Compound; Space group; System; Method; Remark; Isotropic ⁶⁹Ga hyperfine coupling a [MHz]; Axial ⁶⁹Ga hyperfine coupling b (A∥ = a + 2b) [MHz]
wurtzite GaN; P63mc; Sb on the N site, charge +2, spin 1, about C1 symmetry, nucleus: Ga with 3 N at 1.91 Å and 1 Sb at 2.55 Å, 2.55 Å from the atom with the most spin; PBEsol on HSE06 geometries; "the ground state is unsure; the isotropic part lacks core polarization"; -42.9; 11.9